First-principles data

* NbZn (space group R-3m): r²SCAN+rVV10 calculated density 8.48 g/cm3, formation energy with respect to competing phases -4 meV atom⁻¹, cohesive energy 4.43 eV per atom, N(EF) 0.48 per eV per atom
* BeMnBaAs2 (space group I-4m2): r²SCAN linear response, mean field Néel temperature in the mean-field approximation (linear response) 753 K
* ZrI2 (space group R3m): r²SCAN+rVV10 E_form -1.02 eV per atom [experiment: ZrI2 (phase not stated): formation enthalpy = -0.895 eV/atom (298 K)]
* Ga2Cd2Sm (space group I4/mmm): the free ion's multiplets theoretical free-ion effective moment per f ion at room temperature 1.6 Bohr magnetons
* B2 RuZr: DFT-r2SCAN net spin moment 0.00 μB/atom
* CdPoO3 (space group R3c): r²SCAN+rVV10 V/N 14.6 Å³ per atom
* BiTlO2Br (space group P4/mmm): DFT-HSE06 calculated minimum direct band gap 2.86 eV
* Mg2CoH5 (space group P4/nmm): DFT-PBE bulk elastic modulus 71 GPa
* WLuN3 (space group Pna21): DFT-HSE06 calculated Eg 2.28 eV
* Ga2Au2La (space group P4/nmm), NSP calculation: DFT-r2SCAN G 35 GPa, elastic modulus 93 GPa
* W3Se2S4 (space group Cmcm): r²SCAN+rVV10 calculated density 8.13 g/cm3, formation energy with respect to competing phases 0 meV atom⁻¹, cohesive energy 5.58 eV per atom
* PdNiCs2F6 (space group Fm-3m): DFT-PBE E_form -1.97 eV per atom
* Sr2GeP4 (space group P-4c2): DD-r²SCANH with spin-orbit coupling Eg^dir − Eg (DD-r2SCANH) 0.31 eV
* SnPtY (space group P-62m): DFT-r2SCAN V/N 21.7 Å³ per atom
* RuAcO3 (space group Pm-3m): DFT-r2SCAN (remark: the magnetic order is undecided) largest atom-resolved magnetic moment 0.52 Bohr magnetons, μ0M 0.00 T, magnitude of the spin polarisation P at the Fermi energy 0.0 %, energetic preference for ferromagnetism over the lowest-lying alternative ordering -3 meV per magnetic atom
* PrAgS2 (space group P-421m): DFT-r2SCAN E_form -1.53 eV per atom